Calculated properties

Formula; System; Functional; Remark; Most stable charge state over the full Si bandgap [e]
a regular Si-Si bond with added 2 Cl near the interface of nitrided SiO2 on Si(001); 1.2 Å into the Si from interface 1; r²SCAN; "one site in one model; shallow levels aren't counted; the defect moves or rebonds away from this site"; 0.00
an O vacancy with added H near the interface of HfSiO4 on Si(001); 0.4 Å into the amorphous HfSiO4 from interface 1, the upper (001) face of Si against HfSiO4; HISS; "one site in one model; shallow levels aren't counted"; 1
dangling bond on twofold Si-coordinated N with F added near the Si2N2O/Si(001) interface; z = 3.2 Å into amorphous Si2N2O, with z = 0 at interface 2; HSE06; "one site in one model; shallow levels aren't counted; a lower structure may be missing"; 0.00